crystal & space group & functional & result \\
\hline
Ga2Ag4Ba & Cmmm & r2SCAN meta-GGA & quadrupole coupling size (Ga) 4.98 MHz; highest NQR line (Ga) 2.51 MHz \\
Bi2Ni3S2 & R-3m & r2SCAN meta-GGA & quadrupole coupling size (S) 0.342 MHz; highest NQR line (S) 0.171 MHz \\
VMn2Te4 & C2/m & r2SCAN meta-GGA & quadrupole coupling size (V) 1.58 MHz; highest NQR line (V) 0.328 MHz \\
BaAuScSe2S & Cmcm & r2SCAN meta-GGA & quadrupole coupling size (S) 6.40 MHz; highest NQR line (S) 3.48 MHz \\
ScNbSnC & P-6m2 & r2SCAN meta-GGA & quadrupole coupling size (Nb) 19.9 MHz; highest NQR line (Nb) 3.32 MHz; field gradient Vzz (C) -0.18 ×10²¹ V/m²; field gradient's asymmetry (C) 0.00 \\
PuMgCuSe3 & P2_1/m & r2SCAN meta-GGA & quadrupole coupling size (Mg) 2.49 MHz; highest NQR line (Mg) 0.742 MHz \\
AlLu2Si2 & Immm & r2SCAN meta-GGA & quadrupole coupling size (Al) 5.66 MHz; highest NQR line (Al) 1.60 MHz; field gradient Vzz (Si) 3.17 ×10²¹ V/m²; field gradient's asymmetry (Si) 0.78 \\
BaSbF6 & C2/m & r2SCAN meta-GGA & quadrupole coupling size (Sb) 0.491 MHz; highest NQR line (Sb) 0.147 MHz \\
Ba2CeNbO6 & I4/m & r2SCAN+U & quadrupole coupling size (Nb) 3.08 MHz; highest NQR line (Nb) 0.514 MHz \\
Co2LaAsN & Cmcm & r2SCAN meta-GGA & quadrupole coupling size (Co) 24.2 MHz; highest NQR line (Co) 4.68 MHz; field gradient Vzz (As) 3.44 ×10²¹ V/m²; field gradient's asymmetry (As) 0.82; quadrupole coupling size (As) 25.9 MHz; highest NQR line (As) 14.3 MHz \\
AlIn8La2 & P4/mmm & r2SCAN meta-GGA & quadrupole coupling size (Al) 0.827 MHz; highest NQR line (Al) 0.248 MHz \\
Rh3Sr2Sb4 & Fmmm & r2SCAN meta-GGA & quadrupole coupling size (Sb) 294 MHz; highest NQR line (Sb) 87.6 MHz \\